crystal & symmetry & theory & result \\
\hline
AlH₅C₆OCl₂ & P1̄, No. 2 & r2SCAN+rVV10 & C11 19.4 GPa; C12 5.2 GPa; C13 4.2 GPa; C22 21.9 GPa; C23 11.2 GPa; C33 25.2 GPa \\
Mo₂W₃Nb₃ & Immm, No. 71 & r2SCAN meta-GGA & C44 81.3 GPa; C55 84.2 GPa; C66 137 GPa \\
K₂ZnCr₂O₈·2H₂O & C2/c, No. 15 & r2SCAN meta-GGA & C44 16.9 GPa; C55 19.0 GPa; C66 22.2 GPa; C15 -3.0 GPa; C25 -8.7 GPa; C35 -4.6 GPa \\
tetragonal Sn₃Ru₂ & - & r2SCAN meta-GGA & C11 214 GPa; C12 134 GPa; C13 94.2 GPa; C33 195 GPa; C44 71.4 GPa; C66 87.2 GPa \\
CsScH2As2O8 & P-1 & r2SCAN meta-GGA & C45 -1.7 GPa; C46 1.7 GPa; C56 6.0 GPa \\
OsCa₂Na₃O₆ & C2/m, No. 12 & r2SCAN meta-GGA & C44 33.1 GPa; C55 41.7 GPa; C66 65.3 GPa; C15 0.5 GPa; C25 -6.2 GPa; C35 -5.2 GPa \\
Cd₃Dy & Cmcm, No. 63 & r2SCAN meta-GGA & C44 29.1 GPa; C55 44.1 GPa; C66 25.7 GPa \\
CoSc₆Sb₂ & P6̄2m, No. 189 & r2SCAN meta-GGA & C11 140 GPa; C12 54.8 GPa; C13 50.6 GPa; C33 114 GPa; C44 57.1 GPa \\
AuPt₆W & P4/mmm, No. 123 & r2SCAN meta-GGA & C11 339 GPa; C12 217 GPa; C13 221 GPa; C33 331 GPa; C44 97.9 GPa; C66 90.7 GPa \\
Zr₄CAs₂N & P3̄m1, No. 164 & r2SCAN meta-GGA & C11 283 GPa; C12 99.8 GPa; C13 119 GPa; C33 331 GPa; C44 144 GPa; C14 -0.7 GPa \\
chromium monoboride (CrB) & Pnma, No. 62 & r2SCAN meta-GGA & C44 226 GPa; C55 160 GPa; C66 267 GPa \\
thallium niobate (TlNbO₃) & R3̄, No. 148 & r2SCAN+rVV10 & C15 7.5 GPa \\
LaPt2Ge & Cmcm & r2SCAN meta-GGA & C11 149 GPa; C12 111 GPa; C13 89.6 GPa; C22 183 GPa; C23 133 GPa; C33 166 GPa \\
CuFeSb₄ & P2/m, No. 10 & r2SCAN meta-GGA & C11 107 GPa; C12 74.0 GPa; C13 43.1 GPa; C22 72.5 GPa; C23 35.5 GPa; C33 159 GPa \\
BiBa₂Sb₂ & Immm, No. 71 & r2SCAN+rVV10 & C44 16.6 GPa; C55 28.0 GPa; C66 15.3 GPa \\
NiGdO₂ & C2/m, No. 12 & r2SCAN+U & C11 182 GPa; C12 69.5 GPa; C13 92.5 GPa; C22 178 GPa; C23 91.4 GPa; C33 243 GPa \\
C₈H₇CoN₃OS₂ & P1̄, No. 2 & r2SCAN+rVV10 & C45 -2.5 GPa; C46 -1.1 GPa; C56 -0.3 GPa \\
Ag₉BS₆ & P1, No. 1 & r2SCAN meta-GGA & C24 -1.6 GPa; C25 1.0 GPa; C26 4.6 GPa; C34 0.3 GPa; C35 0.3 GPa; C36 1.7 GPa \\
Ir₃TaMg₂ & Cmmm, No. 65 & r2SCAN meta-GGA & C11 363 GPa; C12 100 GPa; C13 131 GPa; C22 354 GPa; C23 136 GPa; C33 282 GPa \\
Al₂La₆GeS₁₄ & P3, No. 143 & r2SCAN meta-GGA & C15 2.0 GPa \\
C₈H₈BF₂LiN₂O₄ & P2₁/m, No. 11 & r2SCAN+rVV10 & C11 24.2 GPa; C12 11.6 GPa; C13 16.3 GPa; C22 27.8 GPa; C23 10.2 GPa; C33 19.6 GPa \\
Sc₂Tl₃SbS₆ & C2/m, No. 12 & r2SCAN meta-GGA & C11 99.2 GPa; C12 27.9 GPa; C13 33.1 GPa; C22 99.3 GPa; C23 33.2 GPa; C33 91.3 GPa \\
VO2(M2) & C2/m & r2SCAN+U & C46 -0.5 GPa \\
ordered Hg₀.₅Cd₀.₅Se & P4̄m2, No. 115 & r2SCAN+rVV10 & C11 76.8 GPa; C12 35.6 GPa; C13 48.8 GPa; C33 62.7 GPa; C44 20.2 GPa; C66 7.2 GPa \\
HgAg₂SiTe₂Se₂ & C2, No. 5 & r2SCAN+rVV10 & C44 12.2 GPa; C55 11.3 GPa; C66 17.5 GPa; C15 -5.7 GPa; C25 0.6 GPa; C35 5.9 GPa \\
AlPtPdSc & F4̄3m, No. 216 & r2SCAN meta-GGA & C11 189 GPa; C12 142 GPa; C44 55.2 GPa \\
CuNiGe2O6 & C2/c & r2SCAN+U & C46 29.3 GPa \\
In₂Cu₂Ca & C2/m, No. 12 & r2SCAN meta-GGA & C11 81.2 GPa; C12 56.6 GPa; C13 41.8 GPa; C22 67.6 GPa; C23 47.9 GPa; C33 121 GPa \\
TiRh3Ga2 & Cmmm & r2SCAN meta-GGA & C11 304 GPa; C12 145 GPa; C13 187 GPa; C22 297 GPa; C23 200 GPa; C33 237 GPa \\
Fe₈WSc₃ & R3m, No. 160 & r2SCAN meta-GGA & C11 256 GPa; C12 80.3 GPa; C13 72.7 GPa; C33 268 GPa; C44 78.3 GPa; C14 -12.3 GPa \\
C₂₀H₁₂FeN₈Pd & P1̄, No. 2 & r2SCAN+rVV10 & C44 2.6 GPa; C55 6.0 GPa; C66 52.6 GPa; C14 -2.4 GPa; C15 7.3 GPa; C16 -2.7 GPa \\
C₁₀H₁₈N₂O₇ & Pc, No. 7 & r2SCAN+rVV10 & C44 10.9 GPa; C55 8.8 GPa; C66 9.2 GPa; C15 -0.5 GPa; C25 -1.7 GPa; C35 -0.3 GPa \\